DFT results

rhombohedral NaGdSe2 (space group R-3m, no. 166) by r²SCAN+rVV10 -> electron density of states mass 1.0 m_e, effective density of conduction states at 300 K 2.6e+19 per cm³, distance to the next conduction band of its spin 0.02 eV, hole mass 1.0 m_e, hole density of states mass 1.9 m_e, effective density of valence states at 300 K 6.4e+19 per cm³
monoclinic Ce2W3O12 (space group C2/c, no. 15) by r²SCAN+U -> electron density of states mass 1.6 m_e, effective density of conduction states at 300 K 5.3e+19 per cm³, distance to the next conduction band of its spin 0.09 eV, distance to the conduction bottom of the other spin 0.08 eV, hole density of states mass 24 m_e, effective density of valence states at 300 K 2.9e+21 per cm³
trigonal Rb3Li2UCl9 (space group P-3m1, no. 164) by r²SCAN+U -> electron density of states mass 7.5 m_e, effective density of conduction states at 300 K 5.1e+20 per cm³, distance to the next conduction band of its spin 0.00 eV, distance to the conduction bottom of the other spin 0.93 eV, hole mass 16 m_e, hole density of states mass 5.2 m_e
Na2NpTeO7 (space group Ama2) by r²SCAN -> electron density of states mass 19 m_e, effective density of conduction states at 300 K 2e+21 per cm³, distance to the next conduction band of its spin 0.01 eV, hole density of states mass 32 m_e, effective density of valence states at 300 K 4.4e+21 per cm³, distance to the next valence band of its spin 0.45 eV
alpha-CrPO4 by r²SCAN+U -> electron density of states mass 6.1 m_e, effective density of conduction states at 300 K 3.8e+20 per cm³, distance to the next conduction band of its spin 0.00 eV, hole mass 7.3 m_e, hole density of states mass 7.0 m_e, effective density of valence states at 300 K 4.6e+20 per cm³
monoclinic GaICl (space group C2/m, no. 12) by r²SCAN+rVV10 -> electron density of states mass 2.0 m_e, effective density of conduction states at 300 K 7.1e+19 per cm³, distance to the next conduction band 1.00 eV, hole mass 1.0 m_e, hole density of states mass 1.4 m_e, effective density of valence states at 300 K 4.2e+19 per cm³
monoclinic K2Mn3S4 (space group P2/c, no. 13) by r²SCAN -> electron density of states mass 6.5 m_e, effective density of conduction states at 300 K 4.2e+20 per cm³, distance to the next conduction band of its spin 0.01 eV, hole mass 3.2 m_e, hole density of states mass 3.9 m_e, effective density of valence states at 300 K 1.9e+20 per cm³
orthorhombic Ag3NbF8 (space group C222, no. 21) by r²SCAN+rVV10 -> electron density of states mass 8.0 m_e, effective density of conduction states at 300 K 5.7e+20 per cm³, distance to the next conduction band 0.04 eV, hole mass 2.7 m_e, hole density of states mass 5.6 m_e, effective density of valence states at 300 K 3.3e+20 per cm³
KGaSi3O8 (space group P-1) by r²SCAN -> electron density of states mass 0.51 m_e, effective density of conduction states at 300 K 9.1e+18 per cm³, distance to the next conduction band 2.38 eV, hole mass 7.3 m_e, hole density of states mass 10 m_e, effective density of valence states at 300 K 8.1e+20 per cm³
monoclinic C13H13CuN3O3 (space group P2_1, no. 4) by r²SCAN+rVV10 -> electron density of states mass 2.6 m_e, effective density of conduction states at 300 K 1e+20 per cm³, distance to the next conduction band of its spin 0.16 eV, distance to the conduction bottom of the other spin 1.27 eV, hole mass 3.2 m_e, hole density of states mass 2.4 m_e
orthorhombic Cd2(BO3)F (space group Pnma, no. 62) by r²SCAN -> electron density of states mass 0.40 m_e, effective density of conduction states at 300 K 6.3e+18 per cm³, distance to the next conduction band 1.67 eV, hole mass 3.2 m_e, hole density of states mass 4.6 m_e, effective density of valence states at 300 K 2.5e+20 per cm³
monoclinic PbCo2(HPO3)3 (space group Cm, no. 8) by r²SCAN+U -> electron density of states mass 13 m_e, effective density of conduction states at 300 K 1.2e+21 per cm³, distance to the next conduction band of its spin 0.18 eV, hole mass 15 m_e, hole density of states mass 11 m_e, effective density of valence states at 300 K 8.9e+20 per cm³